Li3NbO4 [I-43m], element: Li | r2SCAN meta-GGA | calculated bandgap of the Li-filled structure: 0.60 eV
cubic MnSc₂S₄ [Fd3̄m], element: Li | r2SCAN meta-GGA | calculated bandgap of the Li-filled structure: 0.00 eV